{"formula": "LaPdAgAl2", "sg": "Cmme", "case": "Pb substituting for Al (5-fold site), 1 in 12", "xc": "PBEsol", "energy of substitution [eV]": 0.7}
{"formula": "Al2Pt4ScY", "sg": "P-6m2, No. 187", "case": "Ni-on-Al substitution, substitution level 1/8", "xc": "PBEsol", "remark": "doubtful", "energy of substitution [eV]": 1.9}
{"formula": "thortveitite-type Sc2Ge2O7", "sg": "C2/m", "case": "Nb substituting for Ge, 1 in 6", "xc": "AM05", "remark": "doubtful: it includes the strain energy of another functional's geometry", "energy of substitution [eV]": -1.3}
{"formula": "Ca2Ag3AlSn4", "sg": "C222", "case": "Pb substituting for Sn (site 3 of 3), 1 in 12", "xc": "PET-OMat-S (machine-learned potential)", "energy of substitution [eV]": 0.6}